At the HSE06 level, Zr4Co3RuSi4 in P-1 shows a density of states within about 0.4 eV of the Fermi energy of 0.366 states/eV per atom.
According to r2SCAN, a neutral La vacancy in LaTi2Ir2 in I4/mmm (25-atom cell) has a density of states within about 0.4 eV of the Fermi energy of 0.845 states/eV per atom.